Calculated properties

SevenNet-0 (machine-learned potential) predicts that Co3PtNi4Si4 (Pm, monoclinic) (under +2.4% shear between [010] and [100]) has a strain energy of 1.333 meV atom⁻¹ and a stress in shear of 1.557 GPa. SevenNet-l3i5 (machine-learned potential) predicts that SrAg2 (Imma) (+2% biaxial strain in the (001) plane) has a strain energy of 3.020 meV atom⁻¹ and a mean in-plane stress (negative in compression) of 0.880 GPa. EAM (force field) predicts that TaW2Mo3 (Pm, monoclinic) (-1.5% [100] uniaxial strain) has a strain energy of 3.862 meV atom⁻¹ and a longitudinal stress in uniaxial tension (+) or compression (−) of -5.227 GPa. PET-OMat-S (machine-learned potential) predicts that K2TaNbO6 (R3m, rhombohedral) ((0001)-plane biaxial strain: +2.25%) has a strain energy of 10.56 meV atom⁻¹ and a mean in-plane stress (negative in compression) of 5.311 GPa. revPBE+D3(BJ) gives cotunnite strontium fluoride (under +1.2% shear between [001] and [010]) a strain energy of 0.067 meV atom⁻¹ and a stress in shear of 0.099 GPa. PET-OMat-S (machine-learned potential) predicts that monoclinic hafnia (P21/c, monoclinic) ((001)-plane biaxial strain: +1%) has a strain energy of 2.878 meV atom⁻¹ and a mean in-plane stress (negative in compression) of 3.894 GPa. PET-OMAD-S (machine-learned potential) predicts that Ba3ZrTi2O9 (P4/mmm, tetragonal) ((001)-plane biaxial strain: -3.6%) has a strain energy of 40.95 meV atom⁻¹ and a mean in-plane stress (negative in compression) of -14.78 GPa. PET-OMat-S (machine-learned potential) predicts that Ni4GeSi3 (Pm, monoclinic) ((001)-plane biaxial strain: -1.2%) has a strain energy of 2.591 meV atom⁻¹ and a mean in-plane stress (negative in compression) of -2.842 GPa. SevenNet-l3i5 (machine-learned potential) gives MnFeNi2 (Pmmm, orthorhombic) (under +1.12% shear between [001] and [010]) a strain energy of 0.533 meV atom⁻¹ and a stress in shear of 1.356 GPa. MEAM (force field) predicts that L10 iron platinum ((001)-plane biaxial strain: +0.5%) has a strain energy of 0.407 meV atom⁻¹ and a mean in-plane stress (negative in compression) of 0.961 GPa. PW91 predicts that SnSi3 (P3m1, trigonal) (under biaxial strain of +1.6% in the (0001) plane, other dimensions fixed) has a strain energy of 6.328 meV atom⁻¹ and a mean in-plane stress (negative in compression) of 2.461 GPa. MACE-MPA-0 (machine-learned potential) predicts that GeSi2 (C2/m, monoclinic) (+3.6% uniaxial deformation along [100], cell otherwise fixed) has a strain energy of 12.49 meV atom⁻¹ and a longitudinal stress in uniaxial tension (+) or compression (−) of 5.027 GPa. MEAM (force field) predicts that Pt7Ni (P2/m, monoclinic) ((001)-plane biaxial strain: +2%) has a strain energy of 11.63 meV atom⁻¹ and a mean in-plane stress (negative in compression) of 6.126 GPa. EAM (force field) predicts that L12 AgPt3 (Pm-3m, cubic) (-1.5% [001] uniaxial strain) has a strain energy of 1.412 meV atom⁻¹ and a longitudinal stress in uniaxial tension (+) or compression (−) of -1.991 GPa. GGA-PBEsol gives RuCu2Al6 (I4/mmm) (+1.5% biaxial strain in the (001) plane) (remark: doubtful) a strain energy of 3.323 meV atom⁻¹. GGA-PBEsol gives Cu6TaNbTe8 (P-42m, tetragonal) ((110)-plane biaxial strain: -0.8%) a strain energy of 0.822 meV atom⁻¹ and a mean in-plane stress (negative in compression) of -0.618 GPa.